Calculated properties

- Al2Ba4NaB8O18Br3 [P42nm]: r2SCAN meta-GGA minimum B–O interatomic distance 1.35 Å, minimum Al–O interatomic distance 1.75 Å, minimum Na–O interatomic distance 2.53 Å, minimum Ba–O interatomic distance 2.77 Å, minimum Na–Br interatomic distance 2.87 Å, minimum Ba–Br interatomic distance 3.21 Å
- RhSr3TlO6 [R-3c]: r2SCAN meta-GGA minimum Rh–O interatomic distance 2.06 Å, minimum Tl–O interatomic distance 2.32 Å, minimum Sr–O interatomic distance 2.56 Å
- C6H16B10 [P-1]: r²SCAN+rVV10 minimum C–H interatomic distance 1.08 Å, minimum H–B interatomic distance 1.18 Å, smallest carbon–carbon separation d_min 1.34 Å
- ordered Hf0.75Zr0.25Pt3 [P4/mmm]: r2SCAN meta-GGA minimum Hf–Pt interatomic distance 2.83 Å, smallest platinum–platinum separation d_min 2.83 Å, minimum Zr–Pt interatomic distance 2.84 Å
- AlZnIrRh [F-43m]: r2SCAN meta-GGA minimum Ir–Zn interatomic distance 2.59 Å, minimum Rh–Al interatomic distance 2.59 Å, minimum Rh–Zn interatomic distance 2.59 Å
- GaCoHf4 [I422]: r2SCAN meta-GGA minimum Co–Ga interatomic distance 2.63 Å, minimum Hf–Co interatomic distance 2.78 Å
- Sn6Au4Sr [I-42m]: r2SCAN meta-GGA minimum Au–Sn interatomic distance 2.69 Å, minimum Sr–Au interatomic distance 3.17 Å
- V2HgTe4 [C2/m]: r²SCAN+rVV10 minimum V–Te interatomic distance 2.66 Å, minimum Hg–Te interatomic distance 3.06 Å